Simulation summary

r2SCAN+rVV10 run on W4Ta30KSb4 (space group P4/mmm) finished: bulk modulus B0 = 104 GPa
r²SCAN run on GeIrO4 (space group Cmmm) finished: bulk modulus B0 = 267 GPa
r²SCAN run on ZrHfN (space group P3m1) finished: bulk modulus B0 = 166 GPa
r2SCAN+rVV10 run on ZnSn(BO3)2 (space group R-3) finished: bulk modulus B0 = 176 GPa